compound, functional, remark, result
In0.875Ga0.125P/In0.6875Ga0.3125P on In0.6875Ga0.3125P(001), HSE06 with spin–orbit coupling, -, electron barrier from the first layer into the second layer 0.107 eV; hole barrier from the first layer into the second layer 0.059 eV; computed band gap E_g of the first layer 1.466 eV; computed band gap E_g of the second layer 1.632 eV
In0.75Al0.25As0.5625P0.4375/InP on InP(001), HSE06 with spin–orbit coupling, -, electron barrier from the first layer into the second layer -0.076 eV; hole barrier from the first layer into the second layer 0.155 eV; computed band gap E_g of the first layer 1.305 eV; computed band gap E_g of the second layer 1.384 eV
In0.5Ga0.5As0.6875Sb0.3125/In0.4375Al0.5625As0.5625Sb0.4375 interface grown on InAs(001), HSE06 with spin–orbit coupling, -, electron barrier from the first layer into the second layer 0.675 eV; hole barrier from the first layer into the second layer 0.269 eV; computed band gap E_g of the first layer 0.175 eV; computed band gap E_g of the second layer 1.119 eV
In0.375Al0.25Ga0.375Sb/Al0.25Ga0.75As0.125Sb0.875 on InAs0.875Sb0.125(001), HSE06 with spin–orbit coupling, -, electron barrier from the first layer into the second layer -0.071 eV; hole barrier from the first layer into the second layer 0.114 eV; computed band gap E_g of the first layer 0.686 eV; computed band gap E_g of the second layer 0.728 eV
In0.6875Al0.25Ga0.0625As/InAs interface grown on InAs(001), HSE06 with spin–orbit coupling, -, electron barrier from the first layer into the second layer -0.305 eV; hole barrier from the first layer into the second layer -0.053 eV; computed band gap E_g of the first layer 0.658 eV; computed band gap E_g of the second layer 0.300 eV
Al0.125Ga0.875As0.1875Sb0.8125/In0.3125Al0.4375Ga0.25Sb interface grown on GaSb(001), HSE06 with spin–orbit coupling, -, electron barrier from the first layer into the second layer 0.466 eV; hole barrier from the first layer into the second layer -0.011 eV; computed band gap E_g of the first layer 0.548 eV; computed band gap E_g of the second layer 1.003 eV
BiScO3/LaIn0.5Sc0.5O3 interface grown on KNbO3(001), a dielectric-dependent hybrid with spin–orbit coupling, this method failed a lab check: barrier for electrons, electron barrier from the first layer into the second layer 2.219 eV
In0.75Ga0.25As0.1875P0.8125/Al0.8125In0.1875As interface grown on Al0.8125In0.1875As(001), HSE06 with spin–orbit coupling, -, electron barrier from the first layer into the second layer 0.474 eV; hole barrier from the first layer into the second layer 0.148 eV; computed band gap E_g of the first layer 1.347 eV; computed band gap E_g of the second layer 1.969 eV
Ge0.96875Si0.03125/AlAs interface grown on Ge(110), HSE06 with spin–orbit coupling, this method failed a lab check: barrier for electrons, electron barrier from the first layer into the second layer -0.003 eV
Ba0.5Pb0.5Hf0.75Ti0.25O3/LaScO3 interface grown on LaScO3(001), a dielectric-dependent hybrid with spin–orbit coupling, this method failed a lab check: barrier for electrons, electron barrier from the first layer into the second layer 1.848 eV
InP0.5As0.5/InP0.125As0.875 interface grown on InP0.125As0.875(001), HSE06 with spin–orbit coupling, -, electron barrier from the first layer into the second layer -0.172 eV; hole barrier from the first layer into the second layer -0.106 eV; computed band gap E_g of the first layer 0.697 eV; computed band gap E_g of the second layer 0.418 eV
LaLu0.5Al0.5O3/Pb0.5Sr0.5SnO3 interface grown on LaLu0.5Al0.5O3(001), a dielectric-dependent hybrid with spin–orbit coupling, this method failed a lab check: barrier for electrons, electron barrier from the first layer into the second layer -2.762 eV
In0.375Al0.625As0.6875Sb0.3125/Al0.75Ga0.25As0.25Sb0.75 interface grown on InP(001), HSE06 with spin–orbit coupling, -, electron barrier from the first layer into the second layer 0.166 eV; hole barrier from the first layer into the second layer -0.260 eV; computed band gap E_g of the first layer 1.331 eV; computed band gap E_g of the second layer 1.237 eV
In0.125Al0.875As0.625P0.375/In0.25Ga0.75As0.375P0.625 interface grown on GaAs(001), HSE06 with spin–orbit coupling, -, electron barrier from the first layer into the second layer 0.053 eV; hole barrier from the first layer into the second layer -0.401 eV; computed band gap E_g of the first layer 1.982 eV; computed band gap E_g of the second layer 1.634 eV
KSb0.5Ta0.5O3/LaGaO3 interface grown on LaGaO3(001), a dielectric-dependent hybrid with spin–orbit coupling, this method failed a lab check: barrier for electrons, electron barrier from the first layer into the second layer 0.727 eV
GaP0.5As0.5/GaAs interface grown on GaAs(110), HSE06 with spin–orbit coupling, -, electron barrier from the first layer into the second layer -0.163 eV; hole barrier from the first layer into the second layer -0.172 eV; computed band gap E_g of the first layer 1.639 eV; computed band gap E_g of the second layer 1.304 eV